Simulation summary

Within rev-vdW-DF2, fluorine replacing one silicon atom 0.5 Å beneath the C54-phase TiSi₂(131) surface terminated by silicon and titanium (indexed with a < b < c) (remark: this method missed its lab check on pure metals; metastable, as the impurity lies over 1 eV lower away from the site) is found to have a substitutional formation energy E_f (μ_F from gaseous HF minus 1/2 H₂, μ_Si from bulk solid Si) of 0.60 eV and an impurity segregation energy, E(this site) − E(same site type 4.6 Å deep) of -1.29 eV.
Within BEEF-vdW on rescaled rev-vdW-DF2 geometries, substitutional Sn at a site 5.2 Å below the Mo(111) surface (remark: the same calculation in rev-vdW-DF2 missed its lab check on pure metals) is found to have a Sn-for-Mo substitution energy vs. α-Sn(s) and Mo(s) of 1.11 eV.
Within BEEF-vdW on rescaled rev-vdW-DF2 geometries, a δ-Ni₂Si(100) slab with one atom of its terminating Ni plane replaced by S (cell edges b₀ < a₀ < c₀, S sits off the site in the optimized structure) (remark: the same calculation in rev-vdW-DF2 missed its lab check on pure metals; the clean slab may be magnetic; run without spin, though it may be magnetic; metastable, as the impurity lies lower away from the site) is found to have a substitution energy with S referenced to gas-phase H₂S minus H₂ and Ni to ferromagnetic bulk Ni of -0.68 eV.
N in place of one Si atom 4.5 Å below the Si-terminated IrSi(011) surface (axes b < a < c, N relaxes off the site) was studied in BEEF-vdW on rescaled rev-vdW-DF2 geometries (remark: the same calculation in rev-vdW-DF2 missed its lab check on pure metals), where its substitution energy of N for Si (N referenced to gas-phase NH₃ minus 3/2 H₂, Si to solid Si) equals 5.19 eV.
Within r²SCAN+rVV10 on rescaled rev-vdW-DF2 geometries, H in place of one Mo atom 5.0 Å below the Si-terminated tetragonal MoSi2(112) surface (H sits at the side of the vacancy, whose formation is included) (remark: the same calculation in rev-vdW-DF2 missed its lab check on pure metals) is found to have a substitution energy (H taken from gaseous ½ H2, Mo returned to solid Mo) of 4.28 eV.
In in place of one Mo atom 4.1 Å below the Si-terminated Mo3Si(110) surface was studied in RPBE on rescaled rev-vdW-DF2 geometries (remark: the same calculation in rev-vdW-DF2 missed its lab check on pure metals), where its substitution energy of In for Mo (In referenced to gas-phase InH₃ minus 3/2 H₂, Mo to solid Mo) equals 1.22 eV.
Within RPBE on rescaled rev-vdW-DF2 geometries, a single substitutional P impurity in the surface plane of Rh(111) (remark: the same calculation in rev-vdW-DF2 missed its lab check on pure metals) is found to have a substitution energy of P for Rh (P referenced to gas-phase PH₃ minus 3/2 H₂, Rh to solid Rh) of -1.13 eV and an impurity segregation energy, E(this site) − E(same site type 4.3 Å deep) of -1.26 eV.
Within RPBE on rescaled rev-vdW-DF2 geometries, F in place of one N atom in the top plane of the TiN(100) surface (relaxed F position: off-site) (remark: the same calculation in rev-vdW-DF2 missed its lab check on pure metals) is found to have a substitution energy (F taken from gaseous HF minus ½ H2, N returned to gaseous NH3 minus 3/2 H2) of 0.01 eV and an impurity segregation energy, E(this site) − E(same site type 4.3 Å deep) of -1.42 eV.
a single substitutional Si impurity in the surface plane of Ir(111) was studied in r²SCAN+rVV10 on rescaled rev-vdW-DF2 geometries (remark: the same calculation in rev-vdW-DF2 missed its lab check on pure metals), where its Si_Ir defect formation energy with chemical potentials from solid Si and solid Ir equals -1.14 eV and its impurity segregation energy, E(this site) − E(same site type 4.4 Å deep) equals -0.85 eV.
a single P-for-Al substitution in the surface plane of IrAl(110) with mixed Al/Ir termination was studied in RPBE on rescaled rev-vdW-DF2 geometries (remark: the same calculation in rev-vdW-DF2 missed its lab check on pure metals), where its substitution energy of P for Al (P referenced to gas-phase PH₃ minus 3/2 H₂, Al to solid Al) equals 1.15 eV and its impurity segregation energy, E(this site) − E(same site type 4.4 Å deep) equals -1.73 eV.
substitutional O at a site 4.5 Å below the Ti(0001) surface (relaxed O position: off-site) was studied in rev-vdW-DF2 (remark: this method missed its lab check on pure metals; magnetic, but relaxed without spin), where its energy to replace one titanium atom with oxygen, using gaseous H₂O minus H₂ as the source and solid titanium as the sink equals -1.43 eV.
Within r²SCAN+rVV10 on rescaled rev-vdW-DF2 geometries, Sb_Al in the topmost plane of θ-CuAl₂(001) (Al termination) (remark: the same calculation in rev-vdW-DF2 missed its lab check on pure metals) is found to have a substitution energy of Sb for Al (Sb referenced to gas-phase SbH₃ minus 3/2 H₂, Al to solid Al) of -1.66 eV and an impurity segregation energy, E(this site) − E(same site type 4.7 Å deep) of -1.41 eV.
the Cl_Nb defect 1.2 Å beneath the Si-terminated (10-12) surface of NbSi₂ (relaxed Cl position: off-site) was studied in rev-vdW-DF2 (remark: this method missed its lab check on pure metals; a host atom moved far off its site; metastable, as the impurity lies lower away from the site), where its substitutional formation energy E_f (μ_Cl from gaseous HCl minus 1/2 H₂, μ_Nb from bulk solid Nb) equals 1.67 eV and its impurity segregation energy, E(this site) − E(same site type 4.1 Å deep) equals -3.70 eV.
Within r²SCAN+rVV10 on rescaled rev-vdW-DF2 geometries, Cu in place of one Ni atom 5.0 Å below the Ni/Si-terminated NiSi(010) surface (axes b < a < c) (remark: the same calculation in rev-vdW-DF2 missed its lab check on pure metals) is found to have an energy to replace one nickel atom with copper, using solid copper and ferromagnetic solid nickel as reservoirs of 1.31 eV.
As substituting for one Si atom at a depth of 4.2 Å in Si-terminated TaSi₂(10-12) was studied in r²SCAN+rVV10 on rescaled rev-vdW-DF2 geometries (remark: the same calculation in rev-vdW-DF2 missed its lab check on pure metals), where its substitution energy of As for Si (As referenced to gas-phase AsH₃ minus 3/2 H₂, Si to solid Si) equals -0.17 eV.
Within RPBE on rescaled rev-vdW-DF2 geometries, H in place of one Si atom 4.5 Å below the Si-terminated CoSi2(111) surface (H sits at the side of the vacancy, whose formation is included) (remark: the same calculation in rev-vdW-DF2 missed its lab check on pure metals; the thin clean slab is slightly more stable with its upper planes slid) is found to have a substitution energy (H taken from gaseous ½ H2, Si returned to solid Si) of 2.06 eV and an impurity segregation energy, E(this site) − E(same site type 6.1 Å deep) of -0.04 eV.
Within RPBE on rescaled rev-vdW-DF2 geometries, substitutional Ti at a site 2.3 Å below the Pd(111) surface (remark: the same calculation in rev-vdW-DF2 missed its lab check on pure metals) is found to have a Ti_Pd defect formation energy with chemical potentials from solid Ti and solid Pd of -3.46 eV and an impurity segregation energy, E(this site) − E(same site type 4.5 Å deep) of -0.23 eV.
I substituting for one Ti atom at a depth of 3.8 Å in Si/Ti-terminated Ti₅Si₃(0001) was studied in rev-vdW-DF2 (remark: this method missed its lab check on pure metals), where its substitutional formation energy E_f (μ_I from gaseous HI minus 1/2 H₂, μ_Ti from bulk solid Ti) equals 5.23 eV.
As substituting for one Si atom at a depth of 0.5 Å in Si-terminated tetragonal WSi₂(112) was studied in RPBE on rescaled rev-vdW-DF2 geometries (remark: the same calculation in rev-vdW-DF2 missed its lab check on pure metals), where its substitution energy of As for Si (As referenced to gas-phase AsH₃ minus 3/2 H₂, Si to solid Si) equals -0.61 eV and its impurity segregation energy, E(this site) − E(same site type 4.4 Å deep) equals -1.06 eV.
Within rev-vdW-DF2, substitutional Cu at a site 2.2 Å below the W(110) surface (remark: this method missed its lab check on pure metals) is found to have a Cu_W defect formation energy with chemical potentials from solid Cu and solid W of 1.43 eV and an impurity segregation energy, E(this site) − E(same site type 4.4 Å deep) of -0.04 eV.
Within rev-vdW-DF2, Sn in place of one Ru atom 4.2 Å below the Ru/Si-terminated CsCl-type RuSi(110) surface (remark: this method missed its lab check on pure metals) is found to have a Sn-for-Ru substitution energy vs. α-Sn(s) and Ru(s) of 4.77 eV.
Within rev-vdW-DF2, substitutional Cl at the Al site 4.3 Å below the Al/Rh-terminated RhAl(110) surface (remark: this method missed its lab check on pure metals) is found to have a substitutional formation energy E_f (μ_Cl from gaseous HCl minus 1/2 H₂, μ_Al from bulk solid Al) of 5.85 eV.
Within rev-vdW-DF2, a single Ge-for-Al substitution in the surface plane of NiAl(110) with mixed Al/Ni termination (remark: this method missed its lab check on pure metals) is found to have a Ge_Al defect formation energy with chemical potentials from solid Ge and solid Al of 0.25 eV and an impurity segregation energy, E(this site) − E(same site type 4.2 Å deep) of -0.82 eV.
Within r²SCAN+rVV10 on rescaled rev-vdW-DF2 geometries, substitutional Co at a site 4.2 Å below the Ru(0001) surface (remark: the same calculation in rev-vdW-DF2 missed its lab check on pure metals; a lower magnetic state may have been missed) is found to have a substitution energy relative to bulk Ru and ferromagnetic bulk Co of 0.65 eV.
Within r²SCAN+rVV10 on rescaled rev-vdW-DF2 geometries, Hf in place of one Si atom 3.0 Å below the Co/Si-terminated CoSi(100) surface (remark: the same calculation in rev-vdW-DF2 missed its lab check on pure metals; the slab may have a lower magnetic state; the clean slab may be magnetic) is found to have a Hf_Si defect formation energy with chemical potentials from solid Hf and solid Si of 1.09 eV.
I substituting for one Al atom at a depth of 5.4 Å in Al-terminated Al₃Ti(110) was studied in rev-vdW-DF2 (remark: this method missed its lab check on pure metals), where its substitutional formation energy E_f (μ_I from gaseous HI minus 1/2 H₂, μ_Al from bulk solid Al) equals 1.66 eV.
In in place of one Al atom 5.5 Å below the Al-terminated γ-TiAl(110) surface (indices of the four-atom cell) was studied in r²SCAN+rVV10 on rescaled rev-vdW-DF2 geometries (remark: the same calculation in rev-vdW-DF2 missed its lab check on pure metals; the slab may have a lower magnetic state), where its substitution energy of In for Al (In referenced to gas-phase InH₃ minus 3/2 H₂, Al to solid Al) equals -1.53 eV.
the O_Ru defect 1.3 Å beneath the Al-terminated (100) surface of RuAl (relaxed O position: off-site) was studied in rev-vdW-DF2 (remark: this method missed its lab check on pure metals), where its energy to replace one ruthenium atom with oxygen, using gaseous H₂O minus H₂ as the source and solid ruthenium as the sink equals -0.41 eV and its impurity segregation energy, E(this site) − E(same site type 4.3 Å deep) equals -2.47 eV.